Relaxed structures from a DFT study of In on Al's site near the interface of amorphous Al2O3 on amorphous InGaZnO4

They can include metastable forms and reference structures, such as a clean host or a free molecule. Learned potentials proposed many of the starting structures, and made any amorphous part.

A periodic cell (Al103Ga40In41O316Zn40), relaxed in HSE06:
540
Lattice="11 11 0 -11 11 0 0 0 25.6374" pbc="T T T"
Ga -2.696 3.735 0.247
O -3.393 9.457 0.213
O 7.586 9.464 0.222
O 0.283 20.95 0.225
O 0.278 9.951 0.254
Ga -2.683 14.766 0.323
In 2.632 3.91 0.539
In 2.59 14.977 0.497
O -5.265 7.205 0.621
O 5.715 7.19 0.651
Zn -4.069 11.21 0.67
Zn 6.914 11.217 0.675
Zn -7.435 11.536 0.668
Zn 3.523 11.572 0.685
O -1.839 5.27 0.98
In -1.572 20.1 1.043
Ga -5.303 5.323 1.055
In -7.39 7.549 1.055
In 3.592 7.49 1.054
In -1.569 9.085 1.063
Ga -5.279 16.309 1.089
O -1.993 16.339 1.092
In -0.027 17.16 1.145
O 1.412 18.734 1.101
O 1.447 7.817 1.178
O -5.105 14.218 1.185
O 5.812 14.211 1.156
In 0.096 6.194 1.308
O 3.851 16.426 1.277
O 3.885 5.37 1.369
O -2 2.674 1.603
Zn -0.089 2.934 1.599
O -7.645 9.808 1.589
O 3.366 9.853 1.593
O 3.05 13.237 1.642
O -1.904 13.695 1.629
Zn 0.003 13.91 1.641
O 0.374 0.999 1.728
O -7.881 13.18 1.67
Zn -9.529 9.661 1.816
O 0.407 11.98 1.752
Zn 1.488 9.722 1.853
O 0.94 15.5 2.18
O 0.912 4.429 2.263
O -5.174 11.282 2.335
O 5.845 11.293 2.346
O -1.351 7.521 2.538
O -2.19 10.571 2.491
O 8.817 10.571 2.489
O -1.316 18.553 2.514
Ga -5.177 13.102 2.578
Ga 5.833 13.117 2.567
O -4.568 5.565 2.827
Zn -2.519 5.742 2.812
O -4.59 16.576 2.876
Zn -2.533 16.819 2.946
O -6.658 7.704 3.069
O 4.298 7.712 3.067
Ga -0.63 11.308 3.097
Ga 10.381 11.304 3.087
Ga 2.857 13.034 3.44
Zn -2.144 2.86 3.53
O 0.396 9.732 3.507
In -6.705 9.879 3.471
In 4.28 9.884 3.469
Ga -8.126 13.012 3.463
Zn -2.146 13.871 3.532
O 0.429 20.741 3.489
O 1.034 6.702 3.669
O 1.098 17.735 3.703
O -3.825 13.05 3.832
O 7.165 13.068 3.839
O -6.376 13.675 3.895
O 4.615 13.675 3.874
Ga -0.227 18.988 3.947
Ga 1.356 4.855 4.013
Ga -0.27 7.986 3.976
Zn -6.01 15.688 3.971
Zn 5.026 15.686 3.964
Ga 1.374 15.889 3.964
In 7.383 10.911 4.133
O -8.068 11.338 4.148
O 2.912 11.358 4.135
O -1.715 4.576 4.227
Zn 2.864 7.126 4.226
In -3.6 10.914 4.159
In -4.947 7.343 4.301
In 6.019 7.332 4.286
O -1.679 15.557 4.277
Zn 2.925 18.115 4.26
O 1.707 2.993 4.437
O -4.958 9.4 4.434
O 6.029 9.389 4.421
O 1.648 14.02 4.362
O -0.875 1.47 4.488
O -0.883 12.468 4.498
O 3.21 5.204 4.585
O 3.237 16.179 4.552
Zn -9.373 10.172 5.041
Zn 1.614 10.187 5.033
O -3.095 17.916 5.001
O -3.101 6.947 5.078
O -8.012 8.824 5.126
O 2.96 8.822 5.119
O -2.227 10.079 5.523
O 8.754 10.076 5.498
Ga -5.278 13.417 5.517
Ga 5.719 13.414 5.499
O -4.827 15.224 5.53
O 6.178 15.223 5.519
Zn 0.16 2.923 5.698
Zn 0.132 13.981 5.672
O -0.366 19.123 5.739
O -0.351 8.115 5.766
O 0.851 4.902 5.902
In -2.745 5.039 5.94
O 6.578 11.881 5.944
O 0.878 15.929 5.882
O -4.409 11.891 5.963
In -2.758 16.023 5.955
O -5.946 6.841 6.117
O 5.075 6.849 6.128
In 2.802 4.03 6.384
In 2.803 15.043 6.367
In 9.773 11.533 6.494
In -1.214 11.555 6.505
In -2.321 8.253 6.623
O -6.844 13.328 6.599
O 4.149 13.33 6.58
In -2.342 19.236 6.565
Zn 0.287 6.536 6.745
O -10.174 10.739 6.727
O 0.835 10.747 6.729
Zn 0.286 17.553 6.717
In -7.123 8.299 6.938
In 3.869 8.295 6.923
O -1.249 2.588 7.049
O -1.254 13.614 7.049
Zn -8.238 11.941 7.119
Zn 2.746 11.947 7.104
O 1.512 2.533 7.216
O 1.503 13.548 7.182
O -6.839 10.394 7.305
O 4.153 10.392 7.288
Zn -5.358 5.396 7.371
O -1.59 6.307 7.388
Zn -5.364 16.402 7.385
O -1.603 17.319 7.367
O 1.743 7.693 7.611
O 1.736 18.704 7.615
In -4.627 10.832 7.69
In 6.371 10.821 7.67
O -3.553 4.43 7.766
O -3.934 8.834 7.836
O 7.068 8.821 7.808
O -3.561 15.442 7.787
Ga 0.825 9.306 7.906
Ga 0.824 20.316 7.926
O 3.994 4.502 8.017
O 3.997 15.5 8.004
O -2.554 11.435 8.162
O 8.441 11.42 8.153
In -2.909 13.57 8.515
In 8.091 13.556 8.505
O -0.87 9.048 8.619
Ga -6.585 13.724 8.573
Ga 4.417 13.719 8.553
O -4.913 12.903 8.671
O 6.085 12.894 8.656
O -0.859 20.066 8.662
In 0.244 3.015 8.823
In 0.248 14.024 8.808
Zn -2.444 5.503 9.012
O -6.796 8.327 9.033
O 4.202 8.329 9.02
Zn -2.434 16.521 9.012
O -7.656 12.168 9.121
O 3.336 12.167 9.107
Ga -7.109 10.222 9.199
Ga 3.886 10.221 9.18
O -5.078 6.109 9.267
O 5.92 6.115 9.28
O 1.974 9.766 9.344
O -9.018 9.773 9.354
O -0.028 12.096 9.543
O -0.034 1.096 9.572
O -1.562 3.787 9.641
Zn 2.253 7.596 9.576
In 6.296 8.142 9.636
O -1.554 14.801 9.64
Zn 2.253 18.596 9.58
In -4.702 8.136 9.652
O -5.302 10.392 9.803
O 5.699 10.384 9.782
O 1.664 3.903 10.021
In -1.635 10.947 9.999
In 9.367 10.921 9.99
O 1.661 14.901 10.019
Ga -1.02 7.903 10.122
Zn -9.322 11.519 10.14
Zn 1.672 11.51 10.137
O -2.675 7.051 10.223
O -2.671 18.062 10.228
Ga -1.011 18.91 10.159
Ga 4.696 16.293 10.349
Ga 4.694 5.301 10.362
O 0.477 6.922 10.381
O -6.495 14.443 10.389
O 4.509 14.435 10.369
O 0.487 17.927 10.404
Zn 6.136 12.24 10.555
Zn -4.864 12.25 10.568
O -2.914 12.517 10.598
O 8.087 12.495 10.589
O 3.215 6.432 10.763
O 3.217 17.423 10.761
Ga 2.856 3.034 11.209
Ga 2.861 14.022 11.187
O -1.267 9.371 11.284
O -1.258 20.373 11.321
In 1.161 5.316 11.596
In 1.188 16.326 11.612
In -1.803 2.829 11.734
O -8.816 12.417 11.721
O 2.171 12.416 11.717
In -1.809 13.863 11.735
O -7.62 9.352 11.856
O 3.375 9.37 11.856
O -5.558 5.929 12.017
O 5.435 5.938 12.028
Zn -3.457 6.256 11.966
Ga -6.779 7.513 11.979
Ga 4.219 7.524 11.977
O -5.112 8.483 11.951
O 5.888 8.489 11.955
Zn -3.465 17.278 11.97
O -5.751 12.216 12.25
O 5.237 12.217 12.234
O -0.038 3.642 12.265
O -0.059 14.702 12.271
O -2.88 4.504 12.395
Zn -6.013 10.33 12.411
Zn 4.99 10.33 12.411
O -2.897 15.523 12.402
O 2.817 4.274 12.535
O 2.834 15.256 12.516
O -0.884 1.065 12.801
O -0.879 12.097 12.784
Ga 0.94 1.254 13.055
Ga -1.222 8.933 13.078
Ga 0.942 12.27 13.066
Ga -1.213 19.945 13.122
O -2.712 7.748 13.203
O -2.709 18.759 13.222
Ga -8.715 9.101 13.34
Ga 2.278 9.118 13.338
Zn 4.346 4.911 13.436
O 0.53 8.283 13.405
Zn 4.347 15.902 13.423
O 0.537 19.276 13.438
O 3.266 7.362 13.512
O 3.27 18.344 13.518
O 0.514 5.614 13.603
Ga -5.074 13.04 13.705
Ga 5.912 13.035 13.695
O 0.606 16.612 13.659
Ga -4.322 8.429 13.757
Ga 6.676 8.433 13.767
O -3.225 13.189 13.79
O 7.76 13.162 13.771
O -9.456 10.74 13.917
O 1.508 10.746 13.932
O -5.14 14.843 14.031
O 5.867 14.841 14.022
Al -3.248 4.031 14.051
Al 0.067 3.976 14.059
O -4.764 10.175 14.079
O 6.236 10.181 14.081
Al 0.061 14.999 14.059
Al -3.254 15.06 14.065
O 1.009 2.501 14.347
O 1.01 13.535 14.345
Al 0.62 6.974 14.613
O -1.534 9.939 14.561
O 9.485 9.942 14.616
Al 0.652 17.981 14.666
O -1.566 3.749 14.832
In -1.703 12.073 14.783
In 9.294 12.078 14.793
O -1.559 14.824 14.842
O -3.518 5.548 15.041
O -3.538 16.577 15.046
O -7.885 9.218 15.116
O 3.082 9.225 15.121
O -5.252 7.583 15.215
O 5.74 7.603 15.227
Al -7.35 7.494 15.331
Al 3.622 7.501 15.325
O 4.115 5.699 15.362
O -5.685 12.446 15.389
O 5.302 12.443 15.379
O 4.126 16.683 15.352
O -0.816 7.234 15.581
O -0.796 18.234 15.618
O 1.949 6.765 15.698
Al -9.044 10.433 15.656
Al 1.908 10.419 15.675
Al -4.816 10.924 15.676
Al 6.178 10.929 15.678
Al -5.168 5.651 15.8
Al -5.179 16.685 15.83
O 1.981 17.769 15.761
O 3.072 3.415 15.869
O 3.069 14.391 15.857
O 0.649 4.269 16.02
Al -1.194 8.968 16.003
Al 1.42 2.521 16.088
Al 2.413 5.054 16.077
Al -2.369 6.487 16.056
Al 1.4 13.517 16.097
O 0.67 15.266 16.117
Al 2.451 16.04 16.098
Al -2.362 17.489 16.054
Al -1.164 19.97 16.067
O -3.175 11.31 16.22
O 7.813 11.332 16.228
O -8.742 11.994 16.315
O 2.216 11.977 16.333
O -2.817 8.244 16.361
O 8.191 8.243 16.369
O 0.417 9.653 16.398
Al 4.585 13.741 16.431
Al -6.403 13.759 16.429
O 0.475 20.659 16.375
O -0.453 1.88 16.506
O -0.482 12.877 16.451
Al -1.151 3.59 16.652
Al -1.178 14.579 16.662
O -5.461 9.737 16.797
O 5.523 9.745 16.799
O -5.258 15.101 16.79
O 5.752 15.073 16.773
Al -4.496 8.197 16.924
Al 6.513 8.213 16.928
O -2.03 5.147 17.189
O -2.929 13.808 17.235
O -2.074 16.145 17.196
O -4.323 6.361 17.341
O -7.024 7.656 17.296
O 3.921 7.661 17.277
O 8.109 13.818 17.259
O -4.353 17.387 17.368
Al -3.702 4.329 17.594
Al -3.715 15.322 17.622
O 2.68 10.116 17.712
O -8.263 10.158 17.702
O 2.374 5.258 17.842
Al -6.803 9.304 17.847
Al 4.171 9.303 17.833
Al -3.105 12.153 17.772
Al 7.895 12.163 17.785
O -6.699 12.927 17.944
O 4.263 12.895 17.933
O 2.526 16.208 17.868
O 1.548 2.581 18.044
Al 0.934 9.554 18.114
Al -8.358 12.048 18.148
O 1.526 13.575 18.07
Al 0.99 20.58 18.084
Al 2.594 12.024 18.161
Al 2.717 6.884 18.34
Al 2.734 17.875 18.328
O -0.628 3.574 18.505
O 1.286 7.869 18.546
O -0.688 14.519 18.497
Al -0.102 1.791 18.59
Al 1.141 15.309 18.628
O 1.376 18.946 18.561
O -0.807 20.105 18.567
O -4.265 8.463 18.71
O 6.737 8.488 18.708
O -0.819 9.103 18.651
O -4.513 11.528 18.65
O 6.482 11.54 18.654
Al -0.123 12.801 18.653
Al 1.203 4.259 18.759
O -10.128 11.206 18.815
O 0.849 11.206 18.835
O -1.685 11.833 18.761
O 9.328 11.834 18.757
O 0.115 16.754 18.888
Al -3.797 6.753 19.128
Al -3.789 17.78 19.143
Al -1.543 16.054 19.211
O -3.57 4.724 19.311
Al -1.579 4.988 19.304
O -2.035 6.776 19.264
O -3.522 15.738 19.332
O -2.054 17.839 19.322
Al -0.306 18.444 19.273
Al -0.339 7.458 19.367
O 0.195 5.652 19.496
Al -5.877 12.509 19.485
Al 5.075 12.474 19.467
O -6.442 9.345 19.63
O 4.547 9.333 19.61
Al -1.52 10.342 19.688
Al 9.488 10.322 19.656
Al -4.617 9.954 19.791
Al 6.382 9.953 19.783
O 3.536 6.725 19.893
O 3.309 11.837 19.899
O -7.669 11.885 19.9
O 3.464 17.744 19.94
O 2.206 4.092 20.254
O -5.049 6.378 20.343
O 1.858 15.26 20.343
O 0.5 1.937 20.406
O 5.987 6.385 20.369
O 0.453 12.935 20.443
O -3.013 10.167 20.507
O 7.996 10.183 20.5
O -5 13.8 20.468
O 5.911 13.782 20.454
Al -6.146 7.763 20.732
Al 4.872 7.762 20.718
Al -10.011 11.213 20.701
Al 0.972 11.221 20.722
O 2.014 9.734 20.831
O -8.931 9.759 20.844
Al -4.817 15.624 20.81
Al 6.074 15.61 20.771
O -5.434 11.35 20.883
O 5.539 11.313 20.87
O -1.227 15.726 20.944
O -1.504 4.684 21.043
Al 3.022 5.467 21.019
Al 3.722 10.393 20.962
Al -7.239 10.465 20.952
Al 2.928 16.491 21.048
O 0.107 18.491 20.999
O -0.026 7.624 21.082
O -0.585 10.462 21.122
O -0.549 21.405 21.083
Al 1.468 2.964 21.399
O -4.786 8.773 21.448
O 6.222 8.778 21.429
Al 1.293 14.015 21.479
Al 0.035 5.779 21.587
O 4.345 15.586 21.635
O 4.439 4.602 21.695
Al 1.592 8.194 21.78
Al 6.496 12.591 21.791
Al -4.38 12.659 21.822
Al 0.055 16.798 21.803
Al 1.665 19.183 21.768
O 1.836 6.355 21.962
O -7.374 8.246 21.997
O 3.651 8.309 21.975
Al -3.397 9.615 22.138
Al 7.599 9.61 22.123
O 8.177 13.162 22.154
O 1.82 17.298 22.152
Al -2.377 3.909 22.298
O 0.579 4.106 22.31
O -3.936 4.764 22.318
O -2.717 13.356 22.256
O -3.789 15.86 22.322
Al -2.105 15.209 22.401
O -9.975 11.49 22.517
O 1.021 11.49 22.527
O -8.241 13.444 22.531
O 2.688 13.479 22.503
O 0.427 14.985 22.639
O -7.126 10.914 22.768
O 3.855 10.932 22.759
Al -0.385 10.282 22.891
Al -6.807 14.376 22.946
Al 4.14 14.379 22.916
Al -0.373 21.264 22.865
O -1.928 9.111 23.014
O 9.072 9.09 22.976
O -3.995 11.111 22.99
O 6.967 11.07 23.025
O -5.359 13.381 23.143
O 5.574 13.356 23.128
O -1.198 16.957 23.091
O -0.903 6.046 23.158
O 0.772 8.901 23.311
Al -8.514 11.853 23.313
Al 2.477 11.876 23.307
O 0.78 19.88 23.268
O -5.927 6.479 23.61
O 5.049 6.475 23.61
Al -6.822 7.94 23.623
Al 4.149 7.931 23.611
Al -4.395 5.759 23.717
Al -5.626 10.847 23.723
Al 5.326 10.817 23.749
Al -4.409 16.769 23.719
Al -1.609 7.506 23.771
Al 8.609 12.616 23.83
Al -1.705 18.481 23.758
Al -2.278 12.75 23.876
O -1.879 3.48 24.04
O -3.337 7.143 24.15
In 0.064 4.371 24.224
O -5.584 9.137 24.219
O 9.994 11.545 24.162
O -0.984 11.566 24.189
O -1.678 14.562 24.213
O -3.402 18.176 24.185
O 5.365 9.124 24.252
Al 0.108 14.948 24.335
O -6.887 14.477 24.71
O 4.068 14.493 24.68
O 2.845 8.064 24.76
O 2.861 19.093 24.754
Al 1.067 8.431 25.045
O -8.857 11.585 24.973
O 2.139 11.568 24.963
Al -5.251 13.635 25.038
Al 5.677 13.598 25.031
Al 1.063 19.43 25.004
O -4.276 4.644 25.134
Al -4.389 8.205 25.149
O -4.281 15.63 25.118
Al 6.563 8.216 25.19
O -5.783 11.801 25.226
O 5.163 11.793 25.23
O 7.462 12.907 25.168
O -3.473 12.955 25.186
O 1.017 16.151 25.214
O -0.715 18.691 25.219
O -0.689 7.696 25.286
O 0.595 2.675 25.387
O 1.336 5.389 25.404
O 0.575 13.595 25.354
Al 0.44 0.821 25.499
Al 0.439 11.769 25.509
